Simulation summary

formula & space group & theory & remark & mixing enthalpy with respect to C2/m CdSn₂I₆ and C2/m CdSn₂Br₆ [meV per atom] \\
\hline
CdSn₂IBr₅ & No. 8 & rVV10 & doubtful: the cell and its end members may not have kept one structure & 15.97 \\
CdSn2I3Br3 & Cm & HSE06 & doubtful: it includes the strain energy of another functional's geometry & 10.95 \\